DFT results

[LAK on r2SCAN geometries] hexagonal SiC (4H, P6₃mc) with 3.0×10²¹ Sn atoms/cm³ occupying 6.25% of the Si positions, periodic array of neutral dopants, site beside 4 C (hexagonal), at the undoped r2SCAN lattice, site symmetry 3m, no spin-orbit coupling (remark: not checked against measurements; another form is close in energy, and other methods may prefer it): dopant scattering potential for electrons (rms matrix element times cell volume, between states 1.18 Å⁻¹ apart and 0.00 eV from the band edge) = 19 eV Å³
[r2SCAN] cubic niobium in #229, in tension along [110], other stresses relaxed (remark: the structure may change to another form before the highest stress; past the first instability in r2SCAN): transverse strain (along [001], at 15% tensile strain) = -2.5 %, transverse strain (along [001], at 17.5% tensile strain) = -3.0 %, transverse strain (along [001], at 20% tensile strain) = -3.7 %, transverse strain (along [001], at 22.5% tensile strain) = -4.3 %, transverse strain (along [001], at 25% tensile strain) = -5.0 %, transverse strain (along [001], at 27.5% tensile strain) = -5.5 %
[optB86b-vdW on r2SCAN geometries] tetragonal tungsten disilicide in #139, substitutional Mg on the W site, rich limits set by the pure elements or spontaneous vacancies, ignoring other compounds (remark: not checked against measurements; may not be converged with the cell's size): solution energy (W-rich, Mg from bulk Mg) = 2.76 eV, solution energy (Si-rich, Mg from bulk Mg) = 1.84 eV
[PBEsol] Ti at the metal/ceramic-type coincidence boundary joining Rh(111) to the Si-terminated (111) face of 3C-SiC, one solute atom per 0.75 nm², matched at 4:3 surface cells, rotated by 30°, SiC strained by 0.7% and 0.7% (remark: the same calculation in r2SCAN missed its lab check; an idealized interface, with no sites tried inside the SiC; the conductor would break within itself first; includes a transfer of charge that parted faces wouldn't have): Rice-Wang change in the work of separation per solute atom (negative if embrittling) (solute on the SiC fracture surface) = 2.26 eV
[r2SCAN] O-site H (H_O) in an amorphous InGaZnO4 model cooled at 3 K/ps, charge -1, with H bonded to In at 1.75 Å, and 2.41 Å from the nearest O (remark: a learned potential made the glass; this method's wavenumbers just missed their lab check): highest harmonic wavenumber of H = 1671 cm-1, Bader charge of H = -0.40 e
[r2SCAN+rVV10] a-SiO2 surface with OH coverage of 4.1 nm⁻², etch step (*O)2SiF2 + HBr(g) → (*O)SiBrF2 + *OH (HBr breaking the Si-O back bond; once the site has reacted with 1 HF), at the Si that starts bonded to F at 1.57, F at 1.58, O at 1.60 and O at 1.61 Å, whose 1.61 Å bond breaks, 1.45 nm² cell (remark: not checked against measurements; one patch of a glass that a learned potential made; one site of one small amorphous model; the surface is metastable, as it has a lower form): adsorption energy before reaction (negative if bound) = -0.40 eV, reaction energy (from the separated reactants to the product) = 0.05 eV, reaction energy (from the separated reactants to the product, at the best site found) = -0.05 eV
[optB88-vdW//rev-vdW-DF2] Mo(CH2CHCHCH) adsorbed on Mo(110) (remark: the same calculation in rev-vdW-DF2 missed its lab check): formation energy (against Mo(s), CH4(g) and H2(g)) = 3.40 eV
[LDA] wurtzite Al0.75Sc0.25N with silicon substituted on 6.25% of cation sites and a compensating cation-vacancy concentration of 2.08% of cation sites, stress-free, one quasi-random Al32Sc12Si3N48 cell (remark: not checked against measurements): lattice constant a = 3.194 Å, lattice constant c = 4.939 Å
[PBEsol + Boltzmann transport with a constant mean free path] orthorhombic MgNiGe in #62, r2SCAN structure, axes b < a < c (remark: the same calculation in r2SCAN missed its lab check; the mean Hall coefficient's sign depends on the scattering that is assumed; so anisotropic that a polycrystal's value can lie far from the mean): ordinary weak-field Hall coefficient at 295 K (negative if electron-like) (field along a) = -0.851 ×10⁻¹⁰ m³/C, ordinary weak-field Hall coefficient at 295 K (negative if electron-like) (field along b) = -0.210 ×10⁻¹⁰ m³/C, ordinary weak-field Hall coefficient at 295 K (negative if electron-like) (field along c) = -0.137 ×10⁻¹⁰ m³/C, ordinary weak-field Hall coefficient at 295 K (negative if electron-like) (averaged over directions) = -0.399 ×10⁻¹⁰ m³/C
[r2SCAN + Boltzmann transport with electron-phonon scattering] rhombohedral SrCu2Ga in #166 (remark: this method missed its lab check on Hall coefficients for a constant mean free path; so anisotropic that a polycrystal's value can lie far from the mean; may not be converged; the functionals disagree on the Hall coefficient's sign): ordinary weak-field Hall coefficient at 295 K (negative if electron-like) (field along a) = 0.201 ×10⁻¹⁰ m³/C, ordinary weak-field Hall coefficient at 295 K (negative if electron-like) (field along c) = 0.204 ×10⁻¹⁰ m³/C, ordinary weak-field Hall coefficient at 295 K (negative if electron-like) (averaged over directions) = 0.202 ×10⁻¹⁰ m³/C, phonon-limited Hall mobility at 295 K (from the means over directions) = 1.4 cm²/(V s)
[scalar-relativistic r2SCAN] isolated neutral Cs–Lu diatomic system, lowest electronic state found, relative to the separate atoms (remark: not checked against measurements): interaction energy (1.5 Å apart) = 44.73 eV, interaction energy (1.6 Å apart) = 31.62 eV, interaction energy (1.8 Å apart) = 16.11 eV, interaction energy (2 Å apart) = 8.204 eV, interaction energy (2.2 Å apart) = 4.097 eV, interaction energy (2.4 Å apart) = 1.935 eV
[r2SCAN] amorphous In-Ga-Zn-O (In:Ga:Zn = 1:1:4), O atom (bonded to 1 In and 3 Zn; 3.81 Å from the defect) at an O vacancy (charge 0; the missing O was bonded to 4 Zn; nearest metals Zn at 1.7 Å, Zn at 1.9 Å, Zn at 1.9 Å, Zn at 3.0 Å and In at 3.4 Å) (remark: not checked against measurements; a learned potential made the glass; with the core hole its sign may differ): initial-state O 1s binding-energy shift (relative to its element's mean in the defect-free film) = 0.06 eV, initial-state O 1s binding-energy shift (relative to the same atom without the defect) = -0.11 eV